Calculated properties

the aqueous oxidation of the Si-H bond of Si(SiH3)3-H (a cluster model of silicon) by H2O2, 3 further explicit waters, etchant at 1 mol/L, an alternative to the lowest path found, one-step oxidation | ωB97M-V/SMD//B3LYP-D4 (remark: this method missed its lab check; a closed shell was kept, though an open one is lower; probably too high, as this functional overestimates saddles with a long O-O bond) | effective activation Gibbs energy at 25 °C (maximum rise above the lowest preceding minimum, reactants included) 181.1 kJ mol⁻¹
the aqueous cleavage of the Si-O bond of Si(OH)3-OCH3 (a cluster model of deposited SiO2) by water, 3 further explicit waters, in pure water, an alternative to the lowest path found, associative path | ωB97M-V/SMD//B3LYP-D4 (remark: this method missed its lab check) | effective activation Gibbs energy at 25 °C (maximum rise above the lowest preceding minimum, reactants included) 90.5 kJ mol⁻¹
aqueous cleavage of the Si-O bond of SiH(SiH3)2-OH (a cluster model of silicon) by HF2⁻, associative attack at 1 molar etchant, with 3 more water molecules included explicitly | ωB97M-V/SMD//B3LYP-D4 (remark: this method missed its lab check) | effective activation Gibbs energy at 25 °C (maximum rise above the lowest preceding minimum, reactants included) 51.3 kJ mol⁻¹ | log10 k (Eyring, per bond, k in s⁻¹, 25 °C, 1 M etchant) 3.8 | dilute-limit log k at 25 °C (k = second-order Eyring rate constant per bond in M⁻¹ s⁻¹) 3.8
the aqueous cleavage of the Y-O bond of Y(OH)2(H2O)-OY(OH)2(H2O) (a cluster model of Y2O3) by HF2⁻, 3 further explicit waters, etchant at 1 mol/L, a path on which the metal first binds the new group | ωB97M-V/SMD//B3LYP-D4 (remark: this method missed its lab check; the metal has fewer neighbors than in many solids, so may react far more easily than its film; the metal may hold too few waters; ωB97M-V's barriers on metals are below measured ones; forms with a further bridge, which can be much lower, were left out) | effective activation Gibbs energy at 25 °C (maximum rise above the lowest preceding minimum, reactants included) 44.8 kJ mol⁻¹ | log10 k (Eyring, per bond, k in s⁻¹, 25 °C, 1 M etchant) 4.9
reaction of the OH⁻ anion with Ge(GeH3)(SiH3)(OH)–SiH3 (model compound for SiGe) that cleaves the Ge–Si linkage in water, 1 M etchant, 3 more waters treated explicitly, direct channel with no intermediate adduct, distinct from the lowest-lying path found | r2SCAN-D4/SMD//B3LYP-D4 (remark: this method missed its lab check; rough, as a constrained structure stands in for a saddle; ωB97M-V's barriers for Ge and SiGe are far above those from measured etch rates) | effective activation Gibbs energy at 25 °C (maximum rise above the lowest preceding minimum, reactants included) 92.7 kJ mol⁻¹
wet-etch step in which aqueous HF cleaves the Ge-H bond of SiGe (modeled as the cluster Ge(SiH3)2(OH)-H), 1 M etchant, 3 more waters treated explicitly, direct channel with no intermediate adduct, distinct from the lowest-lying path found | r2SCAN-D4/SMD//B3LYP-D4 (remark: this method missed its lab check; ωB97M-V's barriers for Ge and SiGe are far above those from measured etch rates) | effective activation Gibbs energy at 25 °C (maximum rise above the lowest preceding minimum, reactants included) 105.3 kJ mol⁻¹
Si-Si bond-breaking attack of HF2⁻(aq) on the SiH2(SiH3)-SiH3 cluster model of silicon, with 3 extra explicit water molecules and 1 M etchant, via an associative route other than the lowest route identified | DLPNO-CCSD(T)/CBS//B3LYP-D4 plus ωB97M-V/SMD solvation (remark: this method missed its lab check) | effective activation Gibbs energy at 25 °C (maximum rise above the lowest preceding minimum, reactants included) 126.8 kJ mol⁻¹
the aqueous cleavage of the Ge-Ge bond of GeH(GeH3)2-GeH3 (a cluster model of germanium) by water, 3 further explicit waters, in pure water, direct path with no adduct | LC-ωPBE-D3(BJ)/SMD//B3LYP-D4 (remark: this method missed its lab check; rough, as its top isn't a saddle; ωB97M-V's barriers for Ge and SiGe are far above those from measured etch rates) | effective activation Gibbs energy at 25 °C (maximum rise above the lowest preceding minimum, reactants included) 190.7 kJ mol⁻¹ | base-10 logarithm of the per-bond Eyring rate (s⁻¹) in neat water at 25 °C -20.6
reaction of the F⁻ anion with SiH(SiH3)2–GeH3 (model compound for SiGe) that cleaves the Si–Ge linkage in water, associative attack at 1 molar etchant, with 3 more water molecules included explicitly | r2SCAN-D4/SMD//B3LYP-D4 (remark: this method missed its lab check; ωB97M-V's barriers for Ge and SiGe are far above those from measured etch rates) | effective activation Gibbs energy at 25 °C (maximum rise above the lowest preceding minimum, reactants included) 100.6 kJ mol⁻¹ | log10 k (Eyring, per bond, k in s⁻¹, 25 °C, 1 M etchant) -4.8
aqueous cleavage of the Si-Cl bond of Si(OSiH3)3-Cl (a cluster model of SiO2 with leftover Cl) by F⁻, associative attack at 1 molar etchant, with 3 more water molecules included explicitly | r2SCAN-D4/SMD//B3LYP-D4 (remark: this method missed its lab check; rough, as its top isn't a saddle) | effective activation Gibbs energy at 25 °C (maximum rise above the lowest preceding minimum, reactants included) 40.6 kJ mol⁻¹ | log10 k (Eyring, per bond, k in s⁻¹, 25 °C, 1 M etchant) 5.7
wet-etch step in which HCl in water breaks the Hf-O bond of the HfO2 cluster model Hf(OH)2F-OHf(OH)3, reactants plus 3 explicit H2O, preformed etchant complex conc. 1 M, incoming group attaches to the metal first | ωB97M-V/SMD//B3LYP-D4 (remark: this method missed its lab check; the metal has fewer neighbors than in many solids, so may react far more easily than its film; the metal may hold too few waters; ωB97M-V's barriers on metals are below measured ones; forms with a further bridge, which can be much lower, were left out) | effective activation Gibbs energy at 25 °C (maximum rise above the lowest preceding minimum, reactants included) 57.3 kJ mol⁻¹ | log10 k (Eyring, per bond, k in s⁻¹, 25 °C, 1 M preassociated etchant) 2.8
hydrolytic Si–O bond scission of Si(OH)3-OH by H3O⁺ in aqueous acid, with 3 extra explicit water molecules and 1 M etchant, via an associative route other than the lowest route identified | ωB97M-V/SMD//B3LYP-D4 (remark: this method missed its lab check; probably too high, as the hydronium must stay beside the bond) | effective activation Gibbs energy at 25 °C (maximum rise above the lowest preceding minimum, reactants included) 73.6 kJ mol⁻¹